Within HSE06 ΔSCF on r2SCAN+rVV10 geometries, an N atom (in a molecule with no bond to the surface; bonded to 2 C and Si; accepting an H bond from O) of intact adsorbed trimethyl(pyrrolidino)silane on (101)-oriented α-cristobalite SiO2 with a single-silanol surface concentration of 4.9 × 10¹⁴ cm⁻² (coverage 0.61 × 10¹⁴ cm⁻²) (remark: its lab check passed, but had no case like this) is found to have an E_B(N 1s) (adsorbate-free surface E_vac = 0, calibrated to one experimental line) of 404.16 eV.
Within r2SCAN ΔSCF on r2SCAN+rVV10 geometries, a surface N atom (bonded to Si, and to Mo of the adsorbate; accepting an H bond from N; level with the adsorbate-free surface's top heavy atom) beside the adsorbed product of the step N-MoCl4* + N2H4 → N-MoCl3(NHNH2)* + HCl (earlier: MoCl5 binds at N-H and loses Cl as HCl) on β-Si3N4(0001) surface with 6.0 NH2 and 6.0 NH groups per nm² (coverage 0.67 × 10¹⁴ cm⁻²) (remark: its lab check passed, but had no case like this; the product may have lower forms) is found to have an E_B(N 1s) (adsorbate-free surface E_vac = 0, calibrated to one experimental line) of 400.53 eV, a N 1s core-level shift with respect to the substrate line of 0.11 eV, a N 1s XPS shift due to initial-state effects, measured from the substrate's own peak of 0.72 eV and a final-state term of ΔE_B(N 1s) relative to the substrate peak of -0.61 eV.